MgZnO2(Pmc21):Mo_Mg 12.5%, 2.6×10²¹ cm⁻³, ordered alloy, periodic array of neutral dopants, at the undoped r2SCAN lattice, second-lowest competing form, site symmetry m by DFT (r2SCAN) (remark: not checked against measurements) -> energy relative to the preferred form with site symmetry 1 0.14 eV, mean Mo nearest-neighbour bond length 2.114 Å, smallest first-neighbour distance around molybdenum 2.063 Å, length of the longest bond between molybdenum and its nearest neighbours 2.261 Å, displacement Δr of Mo relative to the host lattice site 0.31 Å, magnetic moment per impurity atom 3.81 μB